{"compound": "α-cristobalite SiO2(101) with 4.9 single silanols per nm²", "system": "O atom (in C3H9O3Si; bonded to 2 O) of the adsorbed product of the step O-SiMe3* + O3 → O-SiMe2(CH2-OOOH)* (earlier: SiMe3(NMe2) binds at O-H and loses NMe2 as HNMe2), coverage 0.61 per nm²", "method": "r²SCAN on r²SCAN+rVV10 geometries", "remark": "the product may have lower forms; less sure, as electrons probably drifted into a level that the hole pulls down", "QTAIM charge of O in the presence of the core hole, including the hole's charge [e]": 0.03, "adsorbate's uptake of Bader electrons in response to core ionisation (overstates the charge transfer)": 0.09}
{"compound": "alpha-aluminum(III) oxide", "space_group": "R-3c", "system": "C_O, charge +2, atom: O with 1 C at 1.60 Å and 3 Al at 1.91 to 1.98 Å, 1.6 Å from the defect", "method": "DFT (r2SCAN)", "ground-state q_Bader(O) [e]": -1.40, "change in O Bader charge relative to the perfect crystal [e]": 0.27}
{"compound": "a-HfO2 functionalized with OH at 6.7 groups/nm²", "system": "O atom (in Cl4MoO; bonded to Mo) of reacted MoOCl4 (split into Cl3MoO (on O) and Cl (on Hf)), coverage 0.84 per nm²", "method": "r²SCAN on r²SCAN+rVV10 geometries", "remark": "one small patch, and a learned potential made the glass; other products may be lower", "Bader atomic charge q(O) in the electronic ground state [e]": -0.71}